DFT results

- beta-Si3N4 (10-10) (clean surface), surface Si atom (bonded to 3 N; 0.1 Å below the adsorbate-free surface's top heavy atom) beside intact adsorbed O3, surface concentration Γ = 0.76 nm⁻²: PBEsol ΔSCF on r2SCAN+rVV10 geometries (remark: its lab check passed, but had no case like this; a bond of the surface opens) EB(Si 2p3/2) (adsorbate-free surface E_vac = 0, calibrated to one experimental line) 108.35 eV, ΔBE(Si 2p3/2) vs. the substrate peak 1.08 eV
- 2×1-reconstructed Si(100) slab with both atoms of every dimer singly F-terminated, surface Si atom (bonded to F and 2 Si, and to O of the adsorbate; 1.4 Å below the adsorbate-free surface's top heavy atom) beside reacted hexafluoroacetylacetone (enol) (inserted into a surface Si-Si bond), surface concentration Γ = 0.85 nm⁻²: r2SCAN ΔSCF on r2SCAN+rVV10 geometries (remark: its lab check passed, but had no case like this; other products may be lower) EB(Si 2p3/2) (adsorbate-free surface E_vac = 0, calibrated to one experimental line) 107.63 eV, ΔBE(Si 2p3/2) vs. the substrate peak 2.08 eV, initial-state part of BE(Si 2p3/2) − BE(substrate Si 2p3/2) 1.26 eV, final-state (screening) contribution to the Si 2p3/2 binding energy shift from the substrate line 0.82 eV
- bare Si0.5Ge0.5(100) in the p(2×2) buckled-dimer reconstruction, surface Si atom (bonded to 2 Si and Ge, and to O of the adsorbate; 0.6 Å below the adsorbate-free surface's top heavy atom) beside intact adsorbed acetylacetone (enol), surface concentration Γ = 0.82 nm⁻²: HSE06 ΔSCF on r2SCAN+rVV10 geometries (remark: one random arrangement of the alloy) EB(Si 2p3/2) (adsorbate-free surface E_vac = 0, calibrated to one experimental line) 104.87 eV, ΔBE(Si 2p3/2) vs. the substrate peak 0.64 eV